{"compound": "tetragonal In₄PtRh", "space_group": "P4/mmm", "method": "DFT-r2SCAN", "unscreened plasma energy of free electrons [eV]": 7.16, "least unscreened plasma energy over polarisations [eV]": 6.99, "lowest plasmon [eV]": 12.81, "plasmonic quality −ε1/ε2 at 633 nm": 1.3, "sunlight absorbed by an opaque piece [%]": 27, "daylight through a 10 nm film [%]": 47}
{"compound": "rhombohedral Ag₈Ca₃Pd", "space_group": "R3m", "method": "DFT-r2SCAN", "unscreened plasma energy of free electrons [eV]": 4.67, "least unscreened plasma energy over polarisations [eV]": 4.59, "lowest plasmon [eV]": 7.69, "plasmonic quality −ε1/ε2 at 633 nm": 1.5, "sunlight absorbed by an opaque piece [%]": 25, "daylight through a 10 nm film [%]": 47}
{"compound": "Tb3Ag3Ga8", "space_group": "Immm", "method": "DFT-r2SCAN", "unscreened plasma energy of free electrons [eV]": 3.01, "least unscreened plasma energy over polarisations [eV]": 2.36, "lowest plasmon [eV]": 13.73, "sunlight absorbed by an opaque piece [%]": 40, "daylight through a 10 nm film [%]": 15, "width of hyperbolic range [eV]": 0.00}
{"compound": "tetragonal Ga₆TiZr", "space_group": "P4/mmm", "method": "DFT-r2SCAN", "unscreened plasma energy of free electrons [eV]": 6.80, "lowest plasmon [eV]": 15.18, "plasmonic quality −ε1/ε2 at 633 nm": 0.11, "sunlight absorbed by an opaque piece [%]": 33, "daylight through a 10 nm film [%]": 22, "width of hyperbolic range [eV]": 0.00}
{"compound": "Cs7Au5H2", "space_group": "Immm", "method": "DFT-r2SCAN", "unscreened plasma energy of free electrons [eV]": 1.72, "least unscreened plasma energy over polarisations [eV]": 1.03, "lowest plasmon [eV]": 6.30, "sunlight absorbed by an opaque piece [%]": 77, "daylight through a 10 nm film [%]": 89, "width of hyperbolic range [eV]": 0.00}
{"compound": "tetragonal MnNb₂", "space_group": "I4/mmm", "method": "DFT-r2SCAN", "unscreened plasma energy of free electrons [eV]": 5.66, "least unscreened plasma energy over polarisations [eV]": 4.62, "lowest plasmon [eV]": 10.73, "sunlight absorbed by an opaque piece [%]": 36, "daylight through a 10 nm film [%]": 10, "width of hyperbolic range [eV]": 0.00}
{"compound": "Ti3AuC", "space_group": "Cmcm", "method": "DFT-r2SCAN", "unscreened plasma energy of free electrons [eV]": 2.99, "least unscreened plasma energy over polarisations [eV]": 1.73, "lowest plasmon [eV]": 14.23, "plasmonic quality −ε1/ε2 at 633 nm": 0.07, "sunlight absorbed by an opaque piece [%]": 45, "daylight through a 10 nm film [%]": 29}
{"compound": "tetragonal Ge₃InPt₄Y₂", "space_group": "P-4m2", "method": "DFT-r2SCAN", "unscreened plasma energy of free electrons [eV]": 4.77, "lowest plasmon [eV]": 15.27, "plasmonic quality −ε1/ε2 at 633 nm": 0.12, "sunlight absorbed by an opaque piece [%]": 44, "daylight through a 10 nm film [%]": 36, "width of hyperbolic range [eV]": 0.00}
{"compound": "MgRhGe4", "space_group": "I4/mcm", "method": "DFT-r2SCAN", "unscreened plasma energy of free electrons [eV]": 3.84, "least unscreened plasma energy over polarisations [eV]": 3.12, "lowest plasmon [eV]": 17.58, "sunlight absorbed by an opaque piece [%]": 40, "daylight through a 10 nm film [%]": 19, "width of hyperbolic range [eV]": 0.00}
{"compound": "tetragonal MoNbRh₆", "space_group": "P4/mmm", "method": "DFT-r2SCAN", "unscreened plasma energy of free electrons [eV]": 5.47, "lowest plasmon [eV]": 9.66, "sunlight absorbed by an opaque piece [%]": 31, "daylight through a 10 nm film [%]": 6, "width of hyperbolic range [eV]": 0.00, "mean interband ε2 from 800 to 2500 nm": 57}
{"compound": "monoclinic AsGaMg₂", "space_group": "Cm", "method": "DFT-r2SCAN", "unscreened plasma energy of free electrons [eV]": 2.22, "least unscreened plasma energy over polarisations [eV]": 1.29, "lowest plasmon [eV]": 14.12, "sunlight absorbed by an opaque piece [%]": 59, "daylight through a 10 nm film [%]": 33, "width of hyperbolic range [eV]": 0.07}
{"compound": "tetragonal Al₂Cu₄HfTi", "space_group": "P4/mmm", "method": "DFT-r2SCAN", "unscreened plasma energy of free electrons [eV]": 5.00, "least unscreened plasma energy over polarisations [eV]": 4.92, "lowest plasmon [eV]": 15.55, "plasmonic quality −ε1/ε2 at 633 nm": 0.06, "sunlight absorbed by an opaque piece [%]": 48, "daylight through a 10 nm film [%]": 36}
{"compound": "monoclinic NiSiSr", "space_group": "P2₁/c", "method": "DFT-r2SCAN", "unscreened plasma energy of free electrons [eV]": 2.40, "least unscreened plasma energy over polarisations [eV]": 1.75, "lowest plasmon [eV]": 12.92, "sunlight absorbed by an opaque piece [%]": 49, "daylight through a 10 nm film [%]": 35, "width of hyperbolic range [eV]": 0.00}
{"compound": "hexagonal Ge₄Rh₆Zr", "space_group": "P-6m2", "method": "DFT-r2SCAN", "unscreened plasma energy of free electrons [eV]": 3.11, "least unscreened plasma energy over polarisations [eV]": 2.78, "lowest plasmon [eV]": 19.97, "sunlight absorbed by an opaque piece [%]": 45, "daylight through a 10 nm film [%]": 21, "width of hyperbolic range [eV]": 0.00}
{"compound": "orthorhombic IrZn₂Zr", "space_group": "Pmmn", "method": "DFT-r2SCAN", "unscreened plasma energy of free electrons [eV]": 4.23, "least unscreened plasma energy over polarisations [eV]": 3.89, "lowest plasmon [eV]": 15.73, "sunlight absorbed by an opaque piece [%]": 48, "daylight through a 10 nm film [%]": 17, "width of hyperbolic range [eV]": 0.00}
{"compound": "tetragonal Co₉Ta₂V", "space_group": "P4/mmm", "method": "DFT-r2SCAN", "unscreened plasma energy of free electrons [eV]": 3.66, "least unscreened plasma energy over polarisations [eV]": 3.01, "lowest plasmon [eV]": 16.58, "sunlight absorbed by an opaque piece [%]": 38, "daylight through a 10 nm film [%]": 9, "width of hyperbolic range [eV]": 0.00}